The reaction O-[C5H10F3Si]* + Ru(EtCp)2 → O-Ru(EtCp)* + [C5H10F3Si]EtCp (Ru(EtCp)2 = bis(ethylcyclopentadienyl)ruthenium) at a full inhibitor layer of (dimethylamino)dimethyl(3,3,3-trifluoropropyl)silane (bound by SiMe2(C2H4CF3)(NMe2) + H* → SiC5H10F3* + C2H7N; 2.1 per nm²) on amorphous SiO2 with 4.1 OH per nm² (1.45 nm² cell, gas at 10 Pa) was studied in transition-state theory on ωB97M-V//r2SCAN+rVV10 (remark: not checked against measurements; a higher saddle may lie on the way; one patch of a glass that a learned potential made; the slab has a lower form; with estimated vibrations), where its lg(k/s⁻¹) for the reaction starting from the adsorbed state, 250 °C equals -24.3. The reaction Hf(NMe2)4 → C8H23HfN4* + H* (by C-H scission; Hf(NMe2)4 = tetrakis(dimethylamido)hafnium) at a full inhibitor layer of pinacolborane (bound by HBpin → BC6H12O2* + ½ H2; 2.7 per nm²) on bare W(110) (1.48 nm² cell) was studied in r2SCAN+rVV10, where its Bader charge of the reacting W atom at the transition state equals 0.08 e, its Bader charge of the reacting C atom at the transition state equals 0.47 e and its Bader charge of the reacting H atom at the transition state equals -0.31 e. The reaction C2H5O* → C2H5* + O* at a full inhibitor layer of ethanol (bound by EtOH → C2H5O* + ½ H2; 6.7 per nm²) on pristine (100) surface of TiN (1.78 nm² cell) was studied in transition-state theory on optB88-vdW//r2SCAN+rVV10 (remark: r2SCAN+rVV10 missed its lab check on layers' densities and losses; with estimated vibrations), where its Arrhenius E_a,fwd at 250 °C equals 1.84 eV, its log10 of the forward rate constant in s⁻¹ at 250 °C equals -3.9 and its lg(r_f / s⁻¹) per site, reverse reaction excluded, T = 250 °C equals -3.9. The reaction Ru(C6H6)(chd·H)* + H2 → RuH(C6H6)* + chd·H2 on amorphous HfO₂ at 6.7 OH·nm⁻² bearing the O-Ru(C₆H₆)(chd·H)* species left when Ru(C₆H₆)(chd) reacts with O-H* and the H goes onto the chd ring (1.19 nm² cell, gas at 10 Pa) was studied in transition-state theory on ωB97M-V//r2SCAN+rVV10 (remark: not checked against measurements; a lower path may exist; one patch of a glass that a learned potential made; other bonds change too), where its Arrhenius parameter E_a for the rate constant from the adsorbed state at 250 °C equals 0.69 eV, its lg(k/s⁻¹) for the reaction starting from the adsorbed state, 250 °C equals 4.4, its log10 of the reverse rate constant in s⁻¹ at 250 °C equals 9.9 and its log10 of the reactive uptake coefficient at 250 °C equals -7.9. Tetrakis(dimethylamido)hafnium adsorbed on a full inhibitor layer of aniline (bound by aniline → C6H6N* + ½ H2; 3.3 per nm²), less one molecule per cell, on Ru(101̄0) (clean surface) (0.92 nm² cell, gas at 10 Pa) was studied in transition-state theory on optB88-vdW//r2SCAN+rVV10 (remark: not checked against measurements; crowded by its periodic images; its electronic state is in doubt; r2SCAN+rVV10's magnetism here may be an artefact; with estimated vibrations), where its lg θ_eq for molecular adsorption at 250 °C, with no reactions considered equals -2.2. Within transition-state theory on optB88-vdW//r2SCAN+rVV10, the reaction Ru(tmm)(CO)3 → Ru(tmm)(CO)2* + CO* (Ru(tmm)(CO)3 = tricarbonyl(trimethylenemethane)ruthenium) at a full inhibitor layer of butanethiol (bound by BuSH → C4H9S* + ½ H2; 6.1 per nm²) on Cu(111) (clean surface) (1.48 nm² cell, gas at 10 Pa) (remark: not checked against measurements; a structure isn't fully relaxed; a surface atom is drawn up, over an unknown barrier; from a constrained structure, not a true saddle; the final products' energy is unknown; the inhibitors move aside, over an unknown barrier; with estimated vibrations) is found to have a lg(r_net / s⁻¹) per site, competing pathways excluded, T = 150 °C of -42.0, a lg(r_net / s⁻¹) per site, competing pathways excluded, T = 250 °C of -34.2 and a lg(r_net / s⁻¹) per site, competing pathways excluded, T = 350 °C of -28.9.